{"formula": "orthorhombic (Pca2_1) Hf0.5Zr0.5O2(001) ferroelectric capacitor with W(110) electrodes at zero bias", "case": "8 cation planes thick, ordered alloy, bcc W strained to fit the film, abrupt single-domain model, polarization counted from cubic fluorite, with 1/2 O removed and 1/2 F added for each outermost cation at its top interface, polarized toward the top interface", "xc": "PBEsol with a finer k-mesh on r2SCAN+rVV10 geometries", "remark": "the same calculation in HSE06 missed its lab check", "n-type SBH (polarization away from the interface) [eV]": 1.40, "EC − EF at the interface that the polarisation points towards [eV]": 1.47, "hole SBH at the interface on the tail side of the polarization vector [eV]": 2.65, "EF − EV at the interface that the polarisation points towards [eV]": 2.58}
{"formula": "the reaction Pt(acac)* → Pt(CH3C(O)CHC(CH2)O)* + H* on Si-terminated PtSi(011) (axes b < a < c)", "case": "acac: acetylacetonate", "xc": "RPBE//rev-vdW-DF2", "remark": "this method puts whole depositions too far uphill", "ΔE_rxn (species adsorbed separately) [eV]": -0.07}
{"formula": "α-quartz SiO2", "case": "iridium interstitial (Ir_i), overall spin moment 1 μB when the defect charge is 0, 0 μB when it is -1", "xc": "HISS + one-dimensional multiphonon theory with HSE06 coupling", "remark": "depends on where the coupling is taken; such values missed their lab check badly, and real capture can be far faster", "σn (direct multiphonon, 300 K, q = 0) [cm²]": 3.9e-19}
{"formula": "a-InGaZnO4 (low density, 5.24 g/cc)", "case": "O atom (bonded to 1 In and 3 Zn; to 3 Zn without the defect; 3.25 Å from the defect) at interstitial H (charge -1; as a hydroxyl; nearest metals Zn at 2.5 Å, Ga at 2.5 Å, In at 2.6 Å, In at 2.7 Å and Zn at 3.0 Å)", "xc": "HSE06 on r2SCAN geometries", "remark": "such values missed their lab check; a learned potential made the glass; metals trap two of the electrons, and in HSE06 such forms are almost never as stable as charge +1; includes a lasting rearrangement of the glass", "¹⁷O QCC (C_Q) [MHz]": 2.88}
{"formula": "the reaction CH3CH(CH3)CH2CH(CH3)CH3* → CH3CH(CH3)CH2C(CH3)CH3* + H* on Ru(10-11)", "xc": "RPBE//rev-vdW-DF2", "remark": "the reactant is unbound in this method, so this means little", "activation barrier relative to the adsorbed reactant [eV]": 1.07}
{"formula": "a 4-atom Ta cluster on monolayer h-BN", "case": "lowest form found, unreacted with the surface", "xc": "PBEsol", "remark": "the same calculation in r2SCAN+rVV10 missed its lab check", "−E_form per atom of the adsorbed cluster, relative to isolated adatoms (positive = stable) [eV]": 4.35, "energy to remove one atom from the cluster as an isolated adatom [eV]": 4.86, "ΔE per atom relative to bulk metal [eV]": 3.63, "per-atom atomization energy of the supported cluster, to free atoms and the bare surface [eV]": 5.31, "splitting energy into 2-atom + 2-atom adsorbed clusters [eV]": 7.05}
{"formula": "interstitial oxygen in amorphous indium gallium zinc oxide (In:Ga:Zn = 5:1:3)", "case": "at a site where it rests at charge 0 as a peroxide ion, with O bonded to In at 2.15 Å, In at 2.15 Å, Ga at 2.33 Å, and O bonded to Ga at 1.91 Å, In at 2.51 Å", "xc": "DD-PBE0", "remark": "a learned potential made the glass; not checked against measurements, and a related check on crystals missed; one site in one model", "transition level (0/-2) below Ec [eV]": 1.02, "transition level (0/-2) above Ev [eV]": 1.94}
{"formula": "Rh", "sg": "Fm-3m, cubic", "case": "freestanding nanowire (growth direction [100], diameter 0.43 nm), 4-atom repeat unit", "xc": "r²SCAN", "remark": "this method missed its lab check on elements' work functions; magnetic here, unlike the bulk, perhaps spuriously", "Φ [eV]": 4.03}
{"formula": "hydroxylated monoclinic HfO2(-111) surface with terminal and bridging OH densities of 2.3 and 2.3 nm⁻², respectively", "case": "reaction O-H* + O-MoO2Cl* → (O)2MoO2* + HCl (later ligand exchange; following O-H* + MoO2Cl2 → O-MoO2Cl* + HCl; the grafted Mo is bonded to two O of the surface), 1.31 nm² surface cell", "xc": "transition-state theory on HSE06-D3(BJ)//r2SCAN+rVV10", "remark": "r2SCAN+rVV10 missed its lab check on barriers; a higher saddle may lie on the way; a lower path may exist; the saddle may be that of another motion", "decadic logarithm of the kinetic constant for passing over the barrier, k in s⁻¹, at 100 °C": -28.4, "decadic logarithm of the kinetic constant for passing over the barrier, k in s⁻¹, at 200 °C": -19.5, "decadic logarithm of the kinetic constant for passing over the barrier, k in s⁻¹, at 300 °C": -13.6, "decadic logarithm of the kinetic constant for passing over the barrier, k in s⁻¹, at 400 °C": -9.5}
{"formula": "gas-phase negative ion formation via e⁻ + GaFI → GaF + I⁻", "xc": "PBE0-D3(BJ)//ωB97X-D3(BJ)", "remark": "not checked against measurements", "thermodynamic threshold energy at 0 K [eV]": -2.08}
{"formula": "Al0.67Sc0.33N, layered hexagonal, buckling suppressed by constraint, cation-site dopants Ca (2.08%) and Hf (2.08%)", "case": "cell and ions relaxed to zero stress, single Al30Sc16HfCaN48 SQS cell", "xc": "LDA", "remark": "not checked against measurements", "energy relative to the wurtzite phase [meV per formula unit]": 27.2}
{"formula": "c-Si", "case": "niobium interstitial (Nb_i), charge +2, spin 3/2, about Td symmetry, nucleus: Si with 4 Si at 2.35 to 2.36 Å, 6.1 Å from the atom with the most spin, mean of 24 alike", "xc": "HSE06", "remark": "sensitive to the k-mesh; the isotropic part lacks core polarization", "smallest-magnitude principal value of the ²⁹Si hyperfine tensor [MHz]": -1.16, "middle principal silicon-29 HFC value by magnitude [MHz]": -1.26, "largest-magnitude principal value of the ²⁹Si hyperfine tensor [MHz]": -2.03}
{"formula": "aqueous cleavage of the Si-O bond of Si(CH2NH2)(OH)2-OSiH3 (a cluster model of a low-k film or a silane's monolayer) by HF", "case": "explicit solvation by 3 further H2O, 1 mol dm⁻³ etchant, by an associative mechanism", "xc": "LC-ωPBE-D3(BJ)/SMD//B3LYP-D4", "remark": "this method missed its lab check", "free energy of activation ΔG_act (25 °C, max. rise from reactants or any prior minimum) [kJ/mol]": 54.1, "log10 of the pseudo-first-order Eyring rate constant per bond in s⁻¹ at 25 °C and 1 mol/L etchant": 3.3}
{"formula": "zinc blende Al0.67Sc0.33N with Hf on 12.5% of the cation sites and compensating vacancies on 4.17% of the cation sites", "case": "stress-free, one quasi-random Al24Sc16Hf6N48 cell", "xc": "r2SCAN+rVV10", "remark": "not checked against measurements", "energy relative to the wurtzite phase [meV per formula unit]": 195.6}
{"formula": "bond scission of adsorbed CH3Cl that gives CH3* and Cl* on molybdenum (111)", "xc": "harmonic transition-state theory on optB88-vdW//rev-vdW-DF2", "remark": "the same calculation in rev-vdW-DF2 missed its lab check on barriers", "log10(kf/s⁻¹) at 200 °C": 9.4, "log10(kf/s⁻¹) at 300 °C": 9.9, "log10(kf/s⁻¹) at 400 °C": 10.2, "base-10 logarithm of the per-site reverse rate constant in s⁻¹ at 300 °C and unit coverages": -10.5, "log10 of the reactive uptake coefficient per gas-surface collision at T = 300 °C": -0.1}
{"formula": "C2H2 adsorbed on Al/Ir-terminated IrAl(110)", "xc": "RPBE//rev-vdW-DF2", "remark": "the same calculation in rev-vdW-DF2 missed its lab check", "ΔE_ads (negative for stable adsorption) [eV]": -2.08, "formation energy with CH4(g) and H2(g) as reference states [eV]": 2.46}
{"formula": "zinc-blende SiGe", "case": "silicon vacancy neighboring a boron-for-silicon substitution (V_Si–B_Si), an ordered alloy, charge 0, spin 1/2, about Cs symmetry, nucleus: Ge with 3 Si at 2.41 to 2.46 Å, 3.7 Å from the atom with the most spin, mean of 2 alike", "xc": "HSE06", "integrated spin magnetization in the atom's Voronoi volume [electrons]": 0.062, "integrated s spin density inside the atomic PAW sphere [electrons]": 0.010, "p-projected spin magnetization within the atom's PAW sphere [electrons]": 0.025, "d-orbital spin population in the atom's PAW sphere [electrons]": 0.002}
{"formula": "oxidation of the Si-Si bond in the silicon cluster model SiH2(SiH3)-SiH3 by Cl2 in aqueous solution", "case": "oxidation by a one-step mechanism, 1 mol dm⁻³ etchant, 3 explicit water molecules added", "xc": "ωB97M-V/SMD//B3LYP-D4", "remark": "this method missed its lab check", "gas-phase electronic term ΔE‡_gas of the Gibbs energy of activation at 25 °C [kJ/mol]": 45.3, "contribution of implicit solvation to the free energy of activation at 25 °C [kJ/mol]": 1.2, "zero-point energy contribution to the Gibbs free energy of activation at 25 °C [kJ/mol]": 5.6, "thermal enthalpy term ΔH‡_therm of the Gibbs energy of activation at 25 °C [kJ/mol]": 1.8, "entropy correction (-TΔS) to the Gibbs activation energy at 25 °C [kJ/mol]": 47.7}
{"formula": "triply charged cation [Ru(C6H5N3)(H2O)5]³⁺ in water", "case": "octahedral, doublet, ligand bound by 1 ring N, protonated at ring N; ligand, in any protonation state: benzotriazole", "xc": "B3LYP-D4/C-PCM with no outer waters", "O–H bond length for the most positively charged H [angstrom]": 0.975, "vibrational zero-point energy [kJ/mol]": 628.0, "coordination number of the Ru center": 6}
{"formula": "clean tungsten (110) surface", "case": "Mo(C6H6)2 adsorbed on a full inhibitor layer of aniline (bound by aniline → C6H6N* + ½ H2; 2.0 per nm²), at a gas pressure of 10 Pa, in a 1.48 nm² simulation cell", "xc": "transition-state theory on optB88-vdW//r2SCAN+rVV10", "remark": "not checked against measurements; a structure isn't fully relaxed; with estimated vibrations", "log10(θ) at adsorption-desorption equilibrium for the intact molecule, 250 °C, reactions ignored": -3.9}
{"formula": "surface reaction MoO(OH)Cl(ads) → MoO(OH)(ads) + Cl(ads) on the Mo/N-terminated (001) plane of β-Mo2N", "xc": "optB88-vdW//rev-vdW-DF2", "remark": "this method puts whole depositions too far uphill", "ΔE_rxn (species adsorbed separately) [eV]": -0.29}
{"formula": "a free-standing (101) film of 2 cation layers cut from tetragonal (P42/nmc) ZrO2", "case": "indexed on a 3.6 × 3.6 × 5.2 Å cell, with 4 H2O taken up on each face per 45 Å² cell", "xc": "LDA on r2SCAN+rVV10 geometries", "remark": "not checked against measurements; sensitive to the arrangement of H", "absolute electrostatic potential energy difference between the vacuum regions on either side of the slab [eV]": 0.00}
{"formula": "AlH(CH3)2Cl* + Ti(CH3)Cl2* ⟶ Al(CH3)2Cl* + TiH(CH3)Cl2* step at the Al-terminated γ-TiAl (110) slab", "xc": "RPBE//rev-vdW-DF2", "remark": "this method puts whole depositions too far uphill; a bond is so stretched that an adsorbate may be little more than its pieces; may include the slab's own magnetism", "ΔE_rxn (species adsorbed separately) [eV]": -0.55}
{"formula": "Σ5 (430)/(100)[001] asymmetric tilt grain boundary in rock-salt TiN", "xc": "r²SCAN", "remark": "not checked against measurements", "work of separation per unit area [J/m²]": 2.13}
{"formula": "gas-phase addition of H2O to MoOF4 to form Mo(OH)2F4", "xc": "PBE0-D3(BJ)//ωB97X-D3(BJ)", "remark": "not checked against measurements", "ΔHr(T = 298 K) [kJ/mol]": 36.3}
{"formula": "AlF3 adsorbed on Al/Ni-terminated NiAl(110)", "xc": "rev-vdW-DF2", "remark": "this method missed its lab check on binding energies", "harmonic Gibbs free energy of adsorption at 10 Pa and 200 °C [eV]": -0.62, "harmonic Gibbs free energy of adsorption at 10 Pa and 300 °C [eV]": -0.36, "harmonic Gibbs free energy of adsorption at 10 Pa and 400 °C [eV]": -0.11}
{"formula": "WSi2", "sg": "I4/mmm, tetragonal", "case": "cobalt-for-tungsten substitution (Co_W), chemical potentials bounded by the elemental phases or spontaneous vacancy formation, competing compounds not considered", "xc": "RPBE on r2SCAN geometries", "remark": "not checked against measurements; may not be converged with the cell's size; the lone guest isn't fully relaxed", "dissolution energy of Co from bulk Co (W-rich) [eV]": 1.43, "dissolution energy of Co from bulk Co (Si-rich) [eV]": 0.52}
{"formula": "gas-phase dissociative ionization e⁻ + TiMe2 → TiMe + CH3⁺ + 2 e⁻", "xc": "B2GP-PLYP-D3(BJ)//ωB97X-D3(BJ)", "remark": "not checked against measurements", "thermodynamic threshold energy at 0 K [eV]": 12.43}
{"formula": "unmodified (-111) face of monoclinic-phase HfO2", "case": "reaction Hf(OCH3)2* + CH3OH(g) → Hf(OCH3)3* + H* (on O) at a top Hf atom (originally bonded to 6 O), 1.31 nm² surface cell", "xc": "ωB97M-V//r2SCAN+rVV10", "remark": "not checked against measurements; a state may be metastable", "ligand uptake energy (negative = exothermic) [eV]": -1.13}
{"formula": "wurtzite AlN alloyed with Er at 50% of the cation sites", "case": "zero stress, one Al24Er24N48 SQS supercell, best unconstrained minimum-energy path found for switching 48 f.u.", "xc": "r2SCAN+rVV10", "remark": "not checked against measurements", "ferroelectric switching barrier [meV per formula unit]": 41.5}
{"formula": "SiH2F2* on Si-terminated TaSi2(10-12)", "xc": "detailed balance with unit sticking on rev-vdW-DF2", "remark": "this method missed its lab check on binding energies", "desorption rate constant at 200 °C, log10(k/s⁻¹)": 8.8, "desorption rate constant at 300 °C, log10(k/s⁻¹)": 10.2, "desorption rate constant at 400 °C, log10(k/s⁻¹)": 11.2}
{"formula": "free-standing monolayer 1T-HfS2", "xc": "r2SCAN+rVV10+SOC", "remark": "such values missed their lab check", "VBM w.r.t. vacuum [eV]": -6.64}